Calculated properties

With HSE06, we obtain for Ga3AlBP5 [R3m] (-2.25% uniaxial strain along [11-20], other dimensions held) a theoretical bandgap energy of 1.53 eV.
With rev-vdW-DF2, we obtain for AsB4PSb2 [Pmm2] (at p = 6 GPa) (remark: without LO-TO splitting) an ω_max(Γ) of 720 cm⁻¹.
Calculations on CaSbSn2 [P4/mmm] with PET-OMat-S (machine-learned potential) yield a lowest ω_opt(Γ) (< 0 if imaginary) of 40.44 cm⁻¹.
With r2SCAN-L, we obtain for In2Ga2N3As [Pmm2] (+3.6% biaxial strain in the (010) plane) a near-Fermi-level density of states (DOS, window half-width ≈ 0.2 eV) of 0.137 states/eV per atom.